Computed values

1. gaseous ZnMe(Me-amd), name: (N,N'-dimethylacetamidinato)(methyl)zinc: ωB97M-V//ωB97X-D3(BJ) N 2p contribution to the orbital from which the electron is removed in vertical ionisation 87 %, H 1s contribution to the orbital from which the electron is removed in vertical ionisation 10 %, hole-orbital RMS radius (vertical ionisation) 1.8 Å
2. gaseous GaH2(NHtBu), name: (tert-butylamido)dihydridogallium: ωB97M-V//ωB97X-D3(BJ) N 2p contribution to the orbital from which the electron is removed in vertical ionisation 74 %, C 2p contribution to the orbital from which the electron is removed in vertical ionisation 11 %, Ga 4p contribution to the orbital from which the electron is removed in vertical ionisation 9 %, hole-orbital RMS radius (vertical ionisation) 1.5 Å
3. gaseous BCl(NH2)2, name: diaminochloroborane: ωB97M-V//ωB97X-D3(BJ) N 2p contribution to the orbital from which the electron is removed in vertical ionisation 100 %, hole-orbital RMS radius (vertical ionisation) 1.6 Å
4. gaseous ZnEt(NEt2), name: (diethylamido)(ethyl)zinc: ωB97M-V//ωB97X-D3(BJ) N 2p contribution to the orbital from which the electron is removed in vertical ionisation 75 %, H 1s contribution to the orbital from which the electron is removed in vertical ionisation 18 %, hole-orbital RMS radius (vertical ionisation) 1.5 Å
5. gaseous TaO(NH2)3, name: triamidooxotantalum: ωB97M-V//ωB97X-D3(BJ) N 2p contribution to the orbital from which the electron is removed in vertical ionisation 99 %, hole-orbital RMS radius (vertical ionisation) 2.1 Å
6. gaseous NCl, name: nitrogen monochloride: ωB97M-V//ωB97X-D3(BJ) N 2p contribution to the orbital from which the electron is removed in vertical ionisation 61 %, Cl 3p contribution to the orbital from which the electron is removed in vertical ionisation 37 %, hole-orbital RMS radius (vertical ionisation) 1.3 Å
7. gaseous SiCl3(NSi2H6), name: trichloro(disilylamino)silane: ωB97M-V//ωB97X-D3(BJ) N 2p contribution to the orbital from which the electron is removed in vertical ionisation 61 %, H 1s contribution to the orbital from which the electron is removed in vertical ionisation 24 %, Cl 3p contribution to the orbital from which the electron is removed in vertical ionisation 10 %, hole-orbital RMS radius (vertical ionisation) 2.0 Å
8. gaseous BH2(NH2), name: aminoborane: ωB97M-V//ωB97X-D3(BJ) N 2p contribution to the orbital from which the electron is removed in vertical ionisation 83 %, B 2p contribution to the orbital from which the electron is removed in vertical ionisation 14 %, hole-orbital RMS radius (vertical ionisation) 1.1 Å
9. gaseous SiCl2(NH2)2, name: diaminodichlorosilane: ωB97M-V//ωB97X-D3(BJ) N 2p contribution to the orbital from which the electron is removed in vertical ionisation 71 %, Cl 3p contribution to the orbital from which the electron is removed in vertical ionisation 26 %, hole-orbital RMS radius (vertical ionisation) 2.0 Å
10. gaseous PCl2(NEt2), name: dichloro(diethylamino)phosphine: ωB97M-V//ωB97X-D3(BJ) N 2p contribution to the orbital from which the electron is removed in vertical ionisation 62 %, Cl 3p contribution to the orbital from which the electron is removed in vertical ionisation 13 %, C 2p contribution to the orbital from which the electron is removed in vertical ionisation 12 %, H 1s contribution to the orbital from which the electron is removed in vertical ionisation 7 %, hole-orbital RMS radius (vertical ionisation) 1.8 Å
11. gaseous GeMe3(NHtBu), name: (tert-butylamino)trimethylgermane: ωB97M-V//ωB97X-D3(BJ) N 2p contribution to the orbital from which the electron is removed in vertical ionisation 73 %, C 2p contribution to the orbital from which the electron is removed in vertical ionisation 18 %, hole-orbital RMS radius (vertical ionisation) 1.7 Å
12. gaseous SnCl2(NH2)2, name: diamidodichlorotin: ωB97M-V//ωB97X-D3(BJ) N 2p contribution to the orbital from which the electron is removed in vertical ionisation 85 %, Cl 3p contribution to the orbital from which the electron is removed in vertical ionisation 11 %, hole-orbital RMS radius (vertical ionisation) 1.7 Å
13. gaseous NH3, name: ammonia: ωB97M-V//ωB97X-D3(BJ) N 2p contribution to the orbital from which the electron is removed in vertical ionisation 91 %, N 2s contribution to the orbital from which the electron is removed in vertical ionisation 8 %, hole-orbital RMS radius (vertical ionisation) 1.0 Å
14. gaseous SiH3(Me-amd), name: (N,N'-dimethylacetamidinato)silane: ωB97M-V//ωB97X-D3(BJ) N 2p contribution to the orbital from which the electron is removed in vertical ionisation 81 %, H 1s contribution to the orbital from which the electron is removed in vertical ionisation 13 %, C 2p contribution to the orbital from which the electron is removed in vertical ionisation 5 %, hole-orbital RMS radius (vertical ionisation) 1.8 Å
15. gaseous SnCl2(NMe2)2, name: dichlorobis(dimethylamido)tin: ωB97M-V//ωB97X-D3(BJ) N 2p contribution to the orbital from which the electron is removed in vertical ionisation 71 %, H 1s contribution to the orbital from which the electron is removed in vertical ionisation 17 %, hole-orbital RMS radius (vertical ionisation) 1.7 Å